Simulation summary

When the point defect Ru(Rh) in Hf3RhCu2Al3 (P31m) (sublattice concentration 1/6) is calculated with mBEEF (remark: doubtful: it includes the strain energy of another functional's geometry), the energy of substitution is 1.07 eV.

We ran r²SCAN on the (010) surface of Nb5V (C2/m) (13.6 Å film) (remark: doubtful: it includes the strain energy of another functional's geometry) and found that its surface energy per unit area is 2.10 J/m².

We ran r²SCAN on the point defect Li(Zn) in SrAgZnSi2 (I-4m2) (sublattice concentration 1/5) and found that its a is 4.331 angstrom, its lattice parameter c is 10.48 angstrom, its mean dopant-site bond length (CN = 4) is 2.661 angstrom and its relative variation of the volume per atom is 0.553 %.

We ran HSE on Sc substituting for Zr in ZrRhGa (P-62m) (16.7% Sc) (remark: doubtful: the cell's symmetry or starting geometry may have kept it from a lower structure) and found that its density of electronic states g(E) within roughly 0.4 eV on either side of the Fermi level is 0.487 states/eV per atom.

We ran r²SCAN on ScHf2Zn9 (C2/m) and found that its volume per atom is 15.8 Å³ per atom.

We ran OFR2 on the neutral point defect V(Sb) (site 3 of 10) in InAl9Sb10 (P1) (40-atom supercell, referenced to the pure elements) (remark: doubtful: it includes the strain energy of another functional's geometry) and found that its E_form is 3.40 eV.

We ran HSE on Bi substituting for Te in SrLaAgSTe2 (Cmcm) (1 in 12) (remark: doubtful) and found that its calculated widest band gap in the vicinity of the Fermi level is 0.466 eV, its net spin magnetisation per cell is 1 μB and its largest local spin magnetic moment μ_spin is 0.273 μB.

We ran HISS on the (010) surface of V5Co (Cmmm) (12.2 Å film) and found that its electron work function is 5.08 eV.

When a thin film exposing the (110) face of Sc5GeS4 (film thickness ~12 Å, {210}-oriented with respect to the parent cubic axes, In in place of the outermost Sc) is calculated with HSE, the electron work function is 4.29 eV.

When Sn5Ge7 (P-4m2) is calculated with GGA-PBEsol, the density of electronic states g(E) within roughly 0.4 eV on either side of the Fermi level is 0.108 states/eV per atom.

We ran rev-vdW-DF2 on a sheet of PtSeTe (P-3m1) (1 layer) and found that its mean nearest-neighbour distance is 2.616 angstrom, its thickness d from the bottommost to the topmost atom is 8.158 angstrom and its a is 3.904 angstrom.

We ran sX-LDA on AgZnPSO3 (P1) and found that its calculated VBM–CBM gap is 3.24 eV.

When the (010) face of LiFeAl2O6 (C2/m) (12.6 Å thick) is calculated with GGA-PBEsol (remark: not the ground state), the largest local spin magnetic moment μ_spin is 2.309 μB.

We ran LDA on the point defect Ge(Sn) in RuSn2 (I4/mcm) (dopant: Ge, 25%) and found that its density of electronic states g(E) within roughly 0.4 eV on either side of the Fermi level is 0.617 states/eV per atom.

When CaMg2Cu2 (P-1) is calculated with BEEF-vdW, the volume per atom is 22.1 Å³ per atom.

We ran SevenNet-l3i5 (machine-learned potential) on Ir substituting for Co in Ca2CoNiN2 (Pmmm) (1 in 4) and found that its energy of substitution is 0.11 eV.